Calculated properties

At the G0W0 with spin-orbit coupling level, CaHgCl4 (P21/c) shows a calculated bandgap energy of 4.43 eV. According to DFT-HSE06, CaAg2HgCl6 (R-3) has a calculated bandgap energy of 3.12 eV. According to DFT-PBE, ScTiRe2 (Fm-3m) has a calculated bandgap energy of 0.00 eV. According to DFT-HSE06, MgTiO(PO4)F (P212121) has a calculated bandgap energy of 4.60 eV. According to DFT-HSE06, Ba2PbWO6 (R-3) has a calculated bandgap energy of 3.07 eV. At the DFT-HSE06 level, SnGeO3 (R-3) shows a calculated bandgap energy of 2.81 eV. At the DFT-HSE06 level, Be2P2Se6 (R-3) shows a calculated bandgap energy of 2.25 eV. At the DFT-HSE06 level, Ba2SrTeO6 (R-3) shows a calculated bandgap energy of 5.39 eV.